When the Y-B pair (Y_Al–B_Al) in aluminum nitride (charge -1, spin 1/2, about Cs symmetry, nucleus: N with 4 Al at 1.85 to 1.89 Å, 2.98 Å from the atom with the most spin) is calculated with DD-PBE0 on HSE06 geometries, the ¹⁴N isotropic hyperfine coupling constant is 20.1 MHz, the axial part b of the ¹⁴N hyperfine interaction (A∥ = a_iso + 2b) is 1.88 MHz, the ¹⁴N quadrupole coupling constant e²qQ/h is -0.28 MHz and the atomic spin population (Voronoi partitioning) is 0.047 electrons.